Simulation summary

Nb3Zn2 (space group I4/mmm) by PET-MAD-S 1.6 (machine-learned potential) => E_form 0.0 eV atom⁻¹
cubic Ir₇Ga (space group Fm3̄m) by SevenNet-0 (machine-learned potential) => E_form -0.1 eV atom⁻¹
hexagonal LaPdGa (space group P6̄m2) by r2SCAN => E_form -0.9 eV atom⁻¹
tetragonal Ta₅WCo₄ (space group P4/mmm) by r2SCAN (remark: doubtful: a missing or small moment may come from starting with too little spin, or none) => E_form 0.0 eV atom⁻¹
CaHgAs (space group C2/m) by r2SCAN => E_form -0.8 eV atom⁻¹
monoclinic Ta₂CoNiSi₄ (space group Pm) by PBEsol => E_form -0.5 eV atom⁻¹
LaNiCu2 (space group R3m) by r2SCAN => E_form -0.2 eV atom⁻¹
rhombohedral La₂OSeF₂ (space group R3̄m) by r2SCAN => E_form -3.8 eV atom⁻¹
hexagonal Hf₂InP (space group P6₃/mmc) by r2SCAN => E_form -0.9 eV atom⁻¹
Zr2CoPtCu2Sn2 (space group P-4m2) by HSE06 => E_form -0.5 eV atom⁻¹
tetragonal HfTiAg (space group I4mm) by vdW-DF (remark: doubtful: it includes the strain energy of another functional's geometry) => E_form -0.1 eV atom⁻¹
rhombohedral La₂Sb₂Te₃ (space group R3̄m) by mBEEF (remark: doubtful: it includes the strain energy of another functional's geometry) => E_form -0.3 eV atom⁻¹
tetragonal Sc₄RuCo₃ (space group P4/mmm) by HSE06 (remark: doubtful: it includes the strain energy of another functional's geometry) => E_form -0.3 eV atom⁻¹
trigonal Sc₂CuAl₃ (space group P3m1) by LDA => E_form -0.5 eV atom⁻¹
trigonal NbSnPtS₆ (space group P3m1) by LDA (remark: doubtful: it includes the strain energy of another functional's geometry) => E_form -0.7 eV atom⁻¹
tetragonal SrCdO₂ (space group P4/mmm) by r2SCAN => E_form -2.1 eV atom⁻¹
tetragonal MgZrPd₂ (space group I4̄m2) by r2SCAN => E_form -0.7 eV atom⁻¹
monoclinic ZrRu₃Ge₂Si₂ (space group Pm) by HSE06 (remark: doubtful: it includes the strain energy of another functional's geometry) => E_form -0.4 eV atom⁻¹
AlFe (space group Pm-3m) by PBEsol => E_form -0.4 eV atom⁻¹ [observed: formation enthalpy -51.04 kJ/mol (298 K)]
Sr2IrPtSi2 (space group P-4m2) by r2SCAN => E_form -0.8 eV atom⁻¹
tetragonal IrPd₈ (space group I4/mmm) by SevenNet-0 (machine-learned potential) => E_form 0.1 eV atom⁻¹
tetragonal Pb₂Hg₃Te₅ (space group I4̄m2) by PET-OMat-S+D3(BJ) (machine-learned potential) => E_form -0.1 eV atom⁻¹
tetragonal HfPd₅Al₄ (space group P4/mmm) by r²SCAN+SOC => E_form -0.8 eV atom⁻¹
tetragonal MnAu₄Zn₃ (space group I4/mmm) by OFR2 (remark: doubtful: it includes the strain energy of another functional's geometry) => E_form -0.2 eV atom⁻¹
tetragonal Ti₅V₂ (space group I4/mmm) by PET-OMat-S (machine-learned potential) => E_form 0.1 eV atom⁻¹
monoclinic Pb₃SnSeTe₂S (space group C2) by PBEsol => E_form -0.4 eV atom⁻¹
hexagonal V₃GaC₂ (space group P6₃/mmc) by revTPSS (remark: doubtful: it includes the strain energy of another functional's geometry) => E_form -0.6 eV atom⁻¹
tetragonal Ni₂CuSn (space group P4/mmm) by MS1 => E_form -0.1 eV atom⁻¹
tetragonal Lu₂Ge₂O₇ (space group P4₃2₁2) by r²SCAN+D3(BJ)-ATM => E_form -2.9 eV atom⁻¹
orthorhombic CoPtGeSi (space group Pmc2₁) by PBEsol => E_form -0.6 eV atom⁻¹
tetragonal Ir₅Pd (space group P4/mmm) by HSE06 => E_form 0.1 eV atom⁻¹
tetragonal NbRu₅CoAl₅ (space group I4̄m2) by PBEsol => E_form -0.6 eV atom⁻¹